First-principles data

The (100) surface of Ba2CrO3F [P4/nmm] (9.8 Å film) was studied in r²SCAN, where its ionisation energy equals 2.19 eV.
A sheet of AsP [P3m1] (2 layers) was studied in r²SCAN (remark: doubtful), where its ionisation energy equals 5.94 eV.
Within GGA-PBEsol, BeAg2SnS4 (100) [I-4] (8.4 Å film) is found to have an ionisation energy of 5.18 eV.
Within r²SCAN, the (010) surface of Ca2SnSe4 [Pbam] (11.7 Å film) is found to have an ionisation energy of 5.38 eV.
Within HISS, the (010) surface of MgZnTe2 [Pna21] (13.3 Å film) is found to have an ionisation energy of 6.37 eV.
Within HSE, the (100) surface of Be3ZnO4 [I-42m] (10.0 Å film) is found to have an ionisation energy of 7.61 eV.
The (010) surface of R-Nb2O5 [C2/m] (3.8 Å film) was studied in HSE, where its ionisation energy equals 7.74 eV. In experiments on Nb2O5 (phase not stated), the ionisation energy is 7.79 eV.
A (11-20)-oriented film of ZnAlPS (about 13 Å thick (on the ordered crystal's own axes), with Sb for the outermost P) was studied in sX-LDA, where its ionisation energy equals 6.01 eV.
Within rev-vdW-DF2, a 2D form of AlSe [P63mc] (2 layers) is found to have an ionisation energy of 5.78 eV.
double perovskite MgLa2IrO6 (010) (5.6 Å film) was studied in HSE, where its ionisation energy equals 5.21 eV.
Within DFT-LDA, a sheet of Ge8S3Se3Te2 [Cm] (1 layer) (remark: doubtful) is found to have an ionisation energy of 4.90 eV.
Within EV93, a (101)-oriented film of BaCaAsF (about 8 Å thick (on the ordered crystal's own axes), with Pb for the outermost Ca) is found to have an ionisation energy of 3.35 eV.
ordered In0.5Al0.5S (110) [C2/m] (15.2 Å film) was studied in DFT-LDA, where its ionisation energy equals 4.90 eV.
Within SCAN+rVV10, K3H2F (100) [Immm] (9.7 Å film) is found to have an ionisation energy of 3.72 eV.
Within r²SCAN+D3(BJ), a sheet of Bi4Sb2SeTe8 [Cm] (1 layer) (remark: doubtful) is found to have an ionisation energy of 5.42 eV.
chalcopyrite CuGaSe2 (110) [I-42d] (7.9 Å film) was studied in rSCAN, where its ionisation energy equals 5.37 eV.
Within HSE, AcLaS4 (010) [Cm] (5.2 Å film) is found to have an ionisation energy of 5.64 eV.
Within r²SCAN+D3(BJ), the (010) surface of Sc3Ga2N5 [Immm] (8.9 Å film) is found to have an ionisation energy of 4.20 eV.
B5P2AsSb2 (11-20) [R3m] (6.9 Å film) was studied in GGA-PBEsol, where its ionisation energy equals 5.11 eV.
The (010) surface of Cu2ZnSnSeTe3 [Cm] (8.5 Å film) was studied in GGA-PBEsol, where its ionisation energy equals 4.68 eV.
Within HISS, a 2D form of H2Cd2O3 [P-3m1] (2 layers) is found to have an ionisation energy of 5.09 eV.
Within r²SCAN, YTaO4 (100) [Pmn21] (7.1 Å film) is found to have an ionisation energy of 5.88 eV.
Within r²SCAN+rVV10, WTiO4 (001) [P21] (15.2 Å film) is found to have an ionisation energy of 6.13 eV.
The (100) surface of Al5P4Sb [I-4] (4.4 Å film) was studied in BLYP+D3, where its ionisation energy equals 4.61 eV.
Within DFT-LDA, a 2D form of GeBiSbTe4 [Pm] (1 layer) (remark: doubtful) is found to have an ionisation energy of 5.38 eV.
The (110) surface of SrAuBi [F-43m] (12.5 Å film) was studied in DFT-LDA, where its ionisation energy equals 3.64 eV.
The (010) surface of InGa4As5 [Cm] (8.1 Å film) was studied in BEEF-vdW, where its ionisation energy equals 5.19 eV.
Within GGA-PBEsol, a (010) slab of artroeite (H2PbAlO2F3) (11.6 Å film) is found to have an ionisation energy of 6.81 eV.
Within GGA-PBEsol, the (100) surface of Ag2SbS3 [Imm2] (9.2 Å film) is found to have an ionisation energy of 5.46 eV.
perovskite LuGaO3 (001) [Pnma] (10.3 Å film) was studied in HSE, where its ionisation energy equals 7.20 eV.
The (001) surface of Al2VO5 [Cmcm] (4.8 Å film) was studied in r²SCAN+D3(BJ)-ATM, where its ionisation energy equals 4.09 eV.
Ga3N2P (100) [Imm2] (8.5 Å film) was studied in DFT-LDA, where its ionisation energy equals 5.62 eV.